- monoclinic ordered Sn0.5Ge0.5S in P21/m, no. 11, at the lattice parameters of SnGeSe2: rev-vdW-DF2 hole mass (harmonic mean over directions) 0.502 m_e